Calculated properties

Q: What does r2SCAN+rVV10 give for the band of the Hf-O stretch of O bonded to Hf (one mode per cell) at the reacting site after the step O-HfCl3* + O → O-HfOCl2* + Cl (earlier: HfCl4 binds at O-H and loses Cl as HCl) on hydroxylated α-cristobalite SiO2(101) (single silanols, 4.9 OH/nm²) (1.6 nm² cell) (remark: such values missed their lab check in r2SCAN+rVV10; the product may have lower forms)?
A: The harmonic wavenumber is 585 cm-1 and the harmonic wavenumber with D in place of H is 587 cm-1.

Task: estimate the RPBE at r2SCAN's lattice result for the silicon-calcium pair (Si_Ga–Ca_Ga) in hexagonal gallium mononitride (charge 0, C1 symmetry, local vibrational mode: the 2nd highest of 9, mainly a stretch of N-Si).
Answer: harmonic wavenumber 785 cm-1

Q: What does r2SCAN+rVV10 give for the band of the antisymmetric N-H stretch of NH2 bonded to two Ir (2 modes per cell) at the reacting site after the step N2H4 → NH2* + NH2* (N2H4 dissociates at its N-N bond) on bare Ir(111) surface (1.0 nm² cell) (remark: such values missed their lab check in r2SCAN+rVV10; the product may have lower forms)?
A: The harmonic wavenumber (intensity-weighted mean) is 3513 cm-1, the anharmonic wavenumber (Morse estimate) is 3344 cm-1 and the harmonic wavenumber with D in place of H is 2594 cm-1.

Task: estimate the rev-vdW-DF2 result for the band of the bend of CH bonded to two C and Ru (mixed with the C-C stretch of CH bonded to two C and Ru; the 2nd highest in wavenumber of 4 such; 2 modes per cell) at the reacting site after the step O-H* + Ru(EtCp)(dmpd) → O-Ru(EtCp)* + Hdmpd (dmpd = 2,4-dimethylpentadienyl) on hydroxylated m-HfO2(-111) with 2.3 terminal and 2.3 bridging OH groups per nm² (1.3 nm² cell) (remark: such values missed their lab check in r2SCAN+rVV10; the product may have lower forms).
Answer: harmonic wavenumber (intensity-weighted mean) 1192 cm-1

Q: What does rev-vdW-DF2 give for the band of the antisymmetric C-H stretch of CH3 bonded to three Mo (one mode per cell) at the reacting site after the step OMe* → O* + CH3* (earlier: OMe is adsorbed alone) on bare Mo(110) surface (1.1 nm² cell) (remark: such values missed their lab check in r2SCAN+rVV10; the product may have lower forms)?
A: The harmonic wavenumber is 2627 cm-1.

Task: estimate the rev-vdW-DF2 result for the band of the symmetric Ru-C stretch of CH bonded to two C and Ru (one mode per cell) at the reacting site after the step O-H* + RuCp2 → O-Ru(C5H5)* + CpH on hydroxylated α-Al2O3(0001), with 15.3 bridging OH per nm² (1.4 nm² cell) (remark: such values missed their lab check in r2SCAN+rVV10; the product may have lower forms; less sure, as it couples to atoms that were held).
Answer: harmonic wavenumber 422 cm-1

Task: estimate the r2SCAN+rVV10 result for the band of the N-H stretch of hydrogen-bonded NH2 bonded to Hf and Si (one mode per cell) at the reacting site after the step N-HfCl2(NH2)* + NH3 → N-HfCl(NH2)2* + HCl (earlier: HfCl4 binds at N-H and loses Cl as HCl, then NH3 replaces the grafted group's Cl with NH2, releasing HCl) on β-Si3N4(0001) with 6.0 NH2 and 6.0 NH per nm² (1.5 nm² cell) (remark: such values missed their lab check in r2SCAN+rVV10; the product may have lower forms).
Answer: harmonic wavenumber 3172 cm-1 and harmonic wavenumber with D in place of H 2306 cm-1

Task: estimate the HSE06 at r2SCAN's lattice result for the vacancy-oxygen pair (V_Ga–O_P) in zinc blende gallium monophosphide (charge 0, C3v symmetry, local vibrational mode: the 2nd highest of 2, in a phonon gap) (remark: its lab check passed, but had no case like this).
Answer: harmonic wavenumber (64-site cell, one k-point) 295 cm-1

Q: What does PBEsol at r2SCAN's lattice give for B on Si's site next to a vacancy of Si in zinc-blende SiGe [F-43m] (an ordered alloy, charge 0, Cs symmetry, local vibrational mode: the 2nd highest of 3) (remark: the cell may be too small; may depend on the cell's size and k-points)?
A: The harmonic wavenumber is 553 cm-1.

Q: What does r2SCAN give for the gallium-carbon pair (Ga_As–C_As) in zinc blende gallium monoarsenide (charge -1, Cs symmetry, local vibrational mode: the 2nd highest of 3) (remark: the structure may be metastable in r2SCAN; a nearby empty level may soften the modes too much; may depend on the cell's size and k-points)?
A: The harmonic wavenumber is 564 cm-1 and the harmonic wavenumber (¹³C in place of ¹²C at the defect's C) is 543 cm-1.

Task: estimate the rev-vdW-DF2 result for the band of the bend of CH bonded to two C and Ru (the 6th highest in wavenumber of 7 such; 4 modes per cell) at the reacting site after the step RuCp2 → Ru(C5H5)* + C5H5* on Ru(0001) with hcp-site O at one-quarter-monolayer coverage in a (2×2) arrangement (1.0 nm² cell) (remark: such values missed their lab check in r2SCAN+rVV10; another conformer than in r2SCAN+rVV10; the product may have lower forms).
Answer: harmonic wavenumber (intensity-weighted mean) 873 cm-1

Task: estimate the r2SCAN result for the fluorine-nitrogen pair (F_i–N_Ge) in alpha-germanium (at the measured lattice, charge 0, C1 but nearly Cs symmetry, local vibrational mode: the 3rd highest of 4) (remark: the structure may be metastable in r2SCAN).
Answer: harmonic wavenumber 546 cm-1, harmonic wavenumber (64-site cell, one k-point) 551 cm-1 and harmonic wavenumber (¹⁵N in place of ¹⁴N at the defect's N) 530 cm-1

Task: estimate the PBEsol result for the band of the antisymmetric deformation of CH3 bonded to N (mixed with the umbrella of CH3 bonded to N; 12 modes per cell) at the reacting site after the step Si-H* + Hf(NMe2)4 → Si-Hf(NMe2)3* + HNMe2 on 4H-SiC(0001) surface with each topmost Si atom terminated by one H (1.0 nm² cell) (remark: the product may have lower forms).
Answer: harmonic wavenumber (intensity-weighted mean) 1410 cm-1

Q: What does r2SCAN+rVV10 give for the band of the bend of OH bonded to two Zn (one mode per cell) at the reacting site before the step O-H* + MoO2Cl2 → O-MoO2Cl* + HCl on InGaZnO4 (amorphous, surface OH: 6.9 nm⁻²) (1.2 nm² cell) (remark: such values missed their lab check in r2SCAN+rVV10; one small patch, and a learned potential made the glass)?
A: The harmonic wavenumber is 766 cm-1 and the harmonic wavenumber with D in place of H is 567 cm-1.